| Compound | Space group | Case | Functional | Remark | Result |
|---|---|---|---|---|---|
| ferroelectric orthorhombic hafnium(IV) oxide | - | Y–H defect pair (Y$_{Hf}$–H$_{i}$), charge +1, spin 1/2, about C1 symmetry, nucleus: O with 3 Hf at 2.06 to 2.31 Å and 1 O at 2.36 Å, 2.36 Å from the atom with the most spin | r2SCAN on HSE06 geometries | the electron may be partly the host's own; in a test radical the isotropic part was over 25% off the all-electron value | isotropic hyperfine interaction with the oxygen-17 nucleus -52.6 MHz; anisotropic part b of the ¹⁷O hyperfine interaction (A∥ = a$_{iso}$ + 2b) -49.5 MHz |
| gallium(III) antimonide | F$\bar{4}$3m, #216 | zinc on the gallium sublattice at the Sb-core 90° Shockley partial dislocation, Burgers vector 1/6⟨112⟩, line along ⟨110⟩, glide plane (111), core structure: glide set, with the double-period reconstruction, one defect per 17.3 Å of line | r²SCAN | - | d$_{min}$(Zn–X) in bulk, X = any neighboring atom, charge state -1 2.62 angstrom; Lowdin charge of Zn, bulk defect in charge state -1 1.17 e |